Simulation summary

Compound; Case; Theory; Remark; Solution energy with chemical potentials set by H2O, hexagonal La2O3 and monoclinic HfO2 [eV per La]; Change in vacuum-level discontinuity on dopant incorporation (surface near the dopants minus remote surface) [eV]
unsupported 6-cation-layer HfO2 (111) slab cleaved from the monoclinic P21/c phase; bare surfaces, 1 La_Hf paired with 1 H_i per 49 Å² of cell area, dopants in the surface cation layer; PBEsol on r2SCAN+rVV10 geometries; not checked against measurements; -1.769; -0.96